Simulation summary

When trigonal TaZrN2 [P-3m1] is calculated with optB88-vdW, the density of states within about 0.2 eV of the Fermi level is 0.412 states/eV per atom and the mean Fermi velocity is 4.865 10⁵ m/s.

We ran HSE06 on rhombohedral Bi [R-3m] (+3% uniaxial strain along [1-100]) and found that its density of states within about 0.2 eV of the Fermi level is 0.048 states/eV per atom, its energy relative to the unstrained cell is 4.927 meV/atom and its uniaxial stress, positive in tension is 1.488 GPa.

When monoclinic V4CN3 [P2/m] (same cell size and shape as Nb4CN3) is calculated with BEEF-vdW, the density of states within about 0.2 eV of the Fermi level is 0.785 states/eV per atom.

When tetragonal Al3Co4Mo [P4/mmm] is calculated with HSE06, the density of states within about 0.2 eV of the Fermi level is 0.379 states/eV per atom, the spin polarisation near the Fermi level is -8.68 %, the shear modulus (Hill average) is 100.5 GPa, the Young's modulus (Hill average) is 230.1 GPa, the elastic constant C11 is 268.9 GPa and the elastic constant C12 is -5.92 GPa.

We ran OFR2 on cubic SnCoFeCr [F-43m] (remark: doubtful: the cells may be in different spin or electronic states, so their differences needn't come from the stated change) and found that its density of states within about 0.2 eV of the Fermi level is 1.155 states/eV per atom, its mean Fermi velocity is 2.339 10⁵ m/s, its spin polarisation near the Fermi level is -39.85 % and its largest spin moment on one atom is 2.826 μB.

We ran r2SCAN-L on tetragonal Ti2CO [P4/mmm] and found that its density of states within about 0.2 eV of the Fermi level is 0.472 states/eV per atom and its mean Fermi velocity is 5.373 10⁵ m/s.

We ran revTPSS on rhombohedral Ga2AsBi [R3m] and found that its density of states within about 0.2 eV of the Fermi level is 0.103 states/eV per atom.

We ran r2SCAN on rock-salt InSe [Fm-3m] (+1.5% biaxial strain in the (001) plane) and found that its density of states within about 0.2 eV of the Fermi level is 0.454 states/eV per atom and its mean Fermi velocity is 8.623 10⁵ m/s.

When tetragonal In6Ir [P4/mmm] ((110) plane strained biaxially by +1.5%) is calculated with OFR2 (remark: doubtful), the density of states within about 0.2 eV of the Fermi level is 0.480 states/eV per atom.

We ran optB88-vdW on monoclinic Ni2PtCo2 [C2/m] and found that its density of states within about 0.2 eV of the Fermi level is 1.159 states/eV per atom, its spin polarisation near the Fermi level is -70.45 % and its largest spin moment on one atom is 1.653 μB.

When hexagonal Sn2Cu2Ni [P-6m2] (applied [1-100]–[0001] shear of +3.6%) is calculated with r2SCAN, the density of states within about 0.2 eV of the Fermi level is 0.248 states/eV per atom, the energy relative to the unstrained cell is 3.129 meV/atom and the shear stress is 1.688 GPa.

When Cd2SSe [I41/amd] is calculated with PBEsol+SOC, the density of states within about 0.2 eV of the Fermi level is 0.246 states/eV per atom.

We ran vdW-DF-C09 on tetragonal Cd2Pd3 [I4/mmm] and found that its density of states within about 0.2 eV of the Fermi level is 0.301 states/eV per atom.

We ran PBEsol on orthorhombic Al2In2NSb3 [Pmm2] and found that its density of states within about 0.2 eV of the Fermi level is 0.167 states/eV per atom, its shear modulus (Hill average) is 19.31 GPa, its Young's modulus (Hill average) is 52.42 GPa, its Poisson's ratio (Hill average) is 0.358, its Vickers hardness (empirical estimate) is 2.915 GPa and its longitudinal speed of sound in a polycrystal is 4.015 km/s.

When orthorhombic RuW2Ta3 [Cmm2] is calculated with r2SCAN, the density of states within about 0.2 eV of the Fermi level is 0.761 states/eV per atom, the Drude plasma energy (mean over directions) is 5.367 eV and the resistivity times mean free path, ρλ (mean over directions) is 10.04 10⁻¹⁶ Ω m².

When tetragonal AuPd2Sc [P4/mmm] is calculated with LDA, the density of states within about 0.2 eV of the Fermi level is 0.191 states/eV per atom and the mean Fermi velocity is 3.768 10⁵ m/s.

We ran HSE06 on tetragonal Pt2YMg2 [I4/mmm] and found that its density of states within about 0.2 eV of the Fermi level is 0.372 states/eV per atom.

When In2Mg [I4/mcm] is calculated with rMS-RPBEl, the density of states within about 0.2 eV of the Fermi level is 0.413 states/eV per atom.

When SrAg5 [P6/mmm] (+1.5% biaxial strain in the (11-20) plane) is calculated with optB88-vdW, the density of states within about 0.2 eV of the Fermi level is 0.398 states/eV per atom, the energy relative to the unstrained cell is 2.709 meV/atom and the mean in-plane stress, positive in tension is 1.414 GPa.

When trigonal Al4N3P [P3m1] (external pressure of 6 GPa) is calculated with OFR2, the density of states within about 0.2 eV of the Fermi level is 0.049 states/eV per atom.

When Mo5Pt [Cmmm] (on the lattice of V5Pt) is calculated with HISS, the density of states within about 0.2 eV of the Fermi level is 0.676 states/eV per atom.

When orthorhombic Ca2AsSb2 [Immm] is calculated with HSE06, the density of states within about 0.2 eV of the Fermi level is 0.197 states/eV per atom.

We ran TPSS on hexagonal HfN [P-62m] and found that its density of states within about 0.2 eV of the Fermi level is 0.606 states/eV per atom.

We ran r2SCAN-L on orthorhombic Cu3TaTi2 [Pmmm] (same cell size and shape as Ti2TaAl3) and found that its density of states within about 0.2 eV of the Fermi level is 1.253 states/eV per atom.